r2SCAN gives orthorhombic Sr₂CuSn₆ (space group Amm2, orthorhombic) a bulk modulus B0 of 45 GPa.
r2SCAN gives triclinic Bi₃CoNb₁₂O₃₆ (space group P1, triclinic) a G-modulus of 51 GPa and a Young's modulus of 114 GPa.
r2SCAN predicts that orthorhombic IrCu₃ (space group Pnma, orthorhombic) has an E_f of 0.03 eV atom⁻¹.
r2SCAN gives the (112) surface of TiNiGe (space group Pnma) (no spin) a work function Φ of 4.54 eV.
r2SCAN+U, scaled to measurement predicts that orthorhombic Mg₂GeSe₄ (space group Pnma, orthorhombic) has a r²SCAN+U emission energy Eem of Mn²⁺ of 1.73 eV.
r2SCAN gives orthorhombic Fe₁₂SiB₅ (space group Immm, orthorhombic) a largest site-resolved magnetic moment of 2.63 Bohr magnetons, a saturation magnetic polarisation Js of 1.82 T, a spin polarization ratio at the Fermi energy (absolute value) of 44 % and a ferromagnetic stabilization energy relative to the lowest competing magnetic order of 85 meV per magnetic atom.
r2SCAN, against HSE06's band edges gives a cadmium substitutional on indium in orthorhombic ordered In₀.₅Al₀.₅N (space group Pna2₁, orthorhombic) an acceptor energy level EA measured from the top of the valence band of 0.84 eV and a depth ΔE of the deepest defect level from the closer of Ec and Ev of 0.84 eV.
r2SCAN predicts that rhombohedral VCo₂Ga₄ (space group R3̄m, rhombohedral) has a V/N of 13.5 Å3/atom.